Simulation summary

With r2SCAN, we obtain for LiZrPdGa (#215) a D(E) averaged from about 0.4 eV below to about 0.4 eV above EF of 0.258 states/eV per atom.
Calculations on CaSb2RuO6 (R3) with OFR2 yield a D(E) averaged from about 0.2 eV below to about 0.2 eV above EF of 0.396 states/eV per atom, a DOS spin polarization near EF of -98.81 % and a maximum site-projected spin moment of 1.308 μB.
With PET-OMat-S (machine-learned potential), we obtain for UO3 (P6/mmm) a VRH shear modulus G of 32.05 GPa, a Young's modulus (Voigt–Reuss–Hill average) of 91.41 GPa, an elastic tensor component C11 of 289.0 GPa, an elastic tensor component C12 of 288.3 GPa, an elastic tensor component C13 of 38.23 GPa and an elastic tensor component C33 of 546.8 GPa.
Calculations on TaCo2 (Fd-3m) with r2SCAN yield a net magnetic moment μ of 1.01 μB per atom.
Calculations on RuPtP (F-43m) (+0.5% biaxial strain in the (110) plane) with rev-vdW-DF2 yield a D(E) averaged from about 0.2 eV below to about 0.2 eV above EF of 0.351 states/eV per atom and a mean Fermi speed of 8.272 10⁵ m/s.
Calculations on RbY₂TlSe₄ (#187) (under biaxial strain of +1% in the (112̄0) plane) with HSE06 yield a V/N of 30.3 Å3/atom.
With r²SCAN+rVV10, we obtain for RbCaSbBr6 (P-31m) (remark: doubtful: it includes the strain energy of another functional's geometry) a ΔHf of -1.63 eV per atom.
With RPA@r²SCAN, we obtain for HfNbCSi (#164) a ΔHf of -0.71 eV per atom.
Calculations on CoPtNiSi₃ (#25) (-3.6% [100] uniaxial strain) with PBEsol yield a D(E) averaged from about 0.2 eV below to about 0.2 eV above EF of 0.554 states/eV per atom, a strain energy of 2.098 meV per atom and a uniaxial stress (+ tensile, − compressive) of -0.879 GPa.
Calculations on Cd₂AlO₄ (#139) with SevenNet-l3i5 (machine-learned potential) yield a K0 of 154 GPa.
With LDA, we obtain for IrCo₂AgAl₄ (#166) a calculated band-gap energy of 0.00 eV.
With r²SCAN-L, we obtain for Li₂LaYS₄ (#119) a calculated min. direct gap of 2.483 eV.
With PBEsol+SOC, we obtain for In₂CuCrS₄ (#38) a D(E) averaged from about 0.2 eV below to about 0.2 eV above EF of 0.257 states/eV per atom, a maximum site-projected spin moment of 3.733 μB and a maximum absolute local orbital moment of 0.015 μB.
Calculations on Ga₈P₄As₃Sb (#156) (+2% uniaxial deformation along [112̄0], cell otherwise fixed) with optPBE-vdW yield a calculated band-gap energy of 0.00 eV.
Calculations on BaSrHgGe (P4/nmm) with r2SCAN yield a density of 6.428 g/cm³ and an average nearest-neighbour interatomic distance of 3.426 angstrom.
Calculations on ZrGe2 (P6222) (on the lattice of TiGe2) with r2SCAN yield an average nearest-neighbour interatomic distance of 2.662 angstrom and a mean distance between the zirconium site and the 10 closest atoms of 2.775 angstrom.
Calculations on Ca₃MgZn₂N₂Bi₂ (#6) with r2SCAN yield a D(E) averaged from about 0.2 eV below to about 0.2 eV above EF of 0.059 states/eV per atom.
Calculations on bcc vanadium (+2.25% [111] uniaxial strain) with rSCAN yield a D(E) averaged from about 0.2 eV below to about 0.2 eV above EF of 1.672 states/eV per atom and a mean Fermi speed of 4.086 10⁵ m/s.
With r²SCAN+SOC, we obtain for Ta₆FeP₂ (#189) a D(E) averaged from about 0.2 eV below to about 0.2 eV above EF of 0.646 states/eV per atom.
Calculations on Sr₃SnGe₅P₆ (#8) with r2SCAN yield a mean distance between the strontium site and the 6 closest atoms of 3.049 angstrom.
Calculations on Mg2ScTaO6 (R3) with PBEsol yield a V/N of 11.0 Å3/atom.
Calculations on Ba₂Sr₂SiGeS₈ (#6) with PET-OMAD-S+D3(BJ) (machine-learned potential) yield a V/N of 24.1 Å3/atom.
Calculations on Ti₂ZrSe₅Te (#156) with rev-vdW-DF2 yield a ΔHf of -1.14 eV per atom.
With PBEsol, we obtain for FeCo₂Ni (#119) (+1.6% (001) biaxial strain, out-of-plane dimension fixed) an element-resolved orbital moment for the most magnetic element of 0.052 μB, a strain energy of 7.784 meV per atom and an average in-plane stress (σxx + σyy)/2 (tensile > 0) of 7.317 GPa.